Computed values

Task: estimate the GGA-PBE result for PbS3O6 (No. 5).
Answer: volumetric mass density 3.52 g cm⁻³, ΔE vs. competing phases 74 meV/atom and atomization energy per atom 4.19 eV atom⁻¹

Q: What does r²SCAN+U give for double perovskite Nd2NiRuO6?
A: The volumetric mass density is 7.49 g cm⁻³ and the ΔE vs. competing phases is -9 meV/atom.

Q: What does r²SCAN give for Li7Pd (No. 225)?
A: The volumetric mass density is 1.93 g cm⁻³, the ΔE vs. competing phases is 49 meV/atom, the atomization energy per atom is 1.98 eV atom⁻¹ and the N(EF) is 0.37 per eV per atom.

Q: What does r²SCAN give for Pd5Bi (No. 67)?
A: The volumetric mass density is 12.52 g cm⁻³, the atomization energy per atom is 3.98 eV atom⁻¹ and the N(EF) is 0.56 per eV per atom.

Q: What does GGA-PBE give for Ti2AlB6 (No. 166)?
A: The volumetric mass density is 4.06 g cm⁻³, the atomization energy per atom is 6.42 eV atom⁻¹ and the N(EF) is 0.20 per eV per atom.

Task: estimate the r²SCAN+U result for VSiF6 (No. 163).
Answer: volumetric mass density 3.64 g cm⁻³ and ΔE vs. competing phases 8 meV/atom

Q: What does r²SCAN+rVV10 give for Mg2PdF6 (No. 162)?
A: The volumetric mass density is 4.06 g cm⁻³, the ΔE vs. competing phases is 144 meV/atom and the atomization energy per atom is 4.40 eV atom⁻¹.

Task: estimate the r²SCAN result for ScTiBe4 (No. 164).
Answer: volumetric mass density 2.97 g cm⁻³, ΔE vs. competing phases 59 meV/atom, atomization energy per atom 4.13 eV atom⁻¹ and N(EF) 0.46 per eV per atom

Q: What does GGA-PBE give for MoMn2B4 (Immm)?
A: The volumetric mass density is 6.94 g cm⁻³, the ΔE vs. competing phases is 5 meV/atom, the atomization energy per atom is 6.05 eV atom⁻¹ and the N(EF) is 0.31 per eV per atom.

Task: estimate the r²SCAN result for PtAl2Te4 (I4/m).
Answer: volumetric mass density 5.93 g cm⁻³, ΔE vs. competing phases 113 meV/atom and atomization energy per atom 3.59 eV atom⁻¹

Task: estimate the GGA-PBE result for La2NiO4 (Cmce).
Answer: volumetric mass density 6.91 g cm⁻³, ΔE vs. competing phases 78 meV/atom and atomization energy per atom 6.28 eV atom⁻¹
In the lab, La2NiO4 (Fmmm) shows a density of 7.02 g/cm³ (powder, 298 K, from literature cell parameters, X-ray density).

Task: estimate the r²SCAN result for LiYbAs (P-6m2).
Answer: volumetric mass density 6.95 g cm⁻³, ΔE vs. competing phases 148 meV/atom and atomization energy per atom 3.22 eV atom⁻¹

Q: What does r²SCAN give for TiMn2Pt3Sb3 (No. 38)?
A: The volumetric mass density is 10.87 g cm⁻³, the ΔE vs. competing phases is 333 meV/atom, the atomization energy per atom is 4.36 eV atom⁻¹ and the N(EF) is 0.29 per eV per atom.

Q: What does r²SCAN give for Ba2FeMoO6 (P-6m2)?
A: The volumetric mass density is 6.15 g cm⁻³, the ΔE vs. competing phases is 79 meV/atom, the atomization energy per atom is 5.64 eV atom⁻¹ and the N(EF) is 0.24 per eV per atom.

Task: estimate the r²SCAN result for Rb2AgIrBr6 (No. 225).
Answer: volumetric mass density 5.26 g cm⁻³, ΔE vs. competing phases 31 meV/atom and atomization energy per atom 2.98 eV atom⁻¹

Q: What does r²SCAN give for Pd3In2 (Pnma)?
A: The volumetric mass density is 10.01 g cm⁻³, the ΔE vs. competing phases is 28 meV/atom, the atomization energy per atom is 3.98 eV atom⁻¹ and the N(EF) is 0.32 per eV per atom.

Q: What does r²SCAN give for BaPr2NiO5 (Immm)?
A: The volumetric mass density is 6.82 g cm⁻³ and the ΔE vs. competing phases is 5 meV/atom.

Task: estimate the GGA-PBE result for CsNdTe2 (No. 166).
Answer: volumetric mass density 5.21 g cm⁻³

Q: What does r²SCAN give for Mn3Sn (No. 63)?
A: The volumetric mass density is 7.09 g cm⁻³, the ΔE vs. competing phases is 21 meV/atom, the atomization energy per atom is 3.27 eV atom⁻¹ and the N(EF) is 0.87 per eV per atom.

Q: What does r²SCAN+D3 give for hexagonal cadmium hydroxide?
A: The volumetric mass density is 4.99 g cm⁻³ and the ΔE vs. competing phases is -23 meV/atom.
Measurements on it find a density of 4.79 g/cm³ (given as specific gravity).

Q: What does r²SCAN+D3 give for (Se2S6)(I2) (No. 15)?
A: The volumetric mass density is 3.15 g cm⁻³.

Q: What does r²SCAN give for NaAu2Zn3 (No. 191)?
A: The volumetric mass density is 9.38 g cm⁻³, the atomization energy per atom is 2.32 eV atom⁻¹ and the N(EF) is 0.36 per eV per atom.

Task: estimate the r²SCAN result for La3CuO6 (No. 10) (non-spin-polarized).
Answer: volumetric mass density 6.44 g cm⁻³ and atomization energy per atom 6.25 eV atom⁻¹

Q: What does r²SCAN give for CsLiPt (P63/mmc)?
A: The volumetric mass density is 6.45 g cm⁻³, the ΔE vs. competing phases is 289 meV/atom and the atomization energy per atom is 2.79 eV atom⁻¹.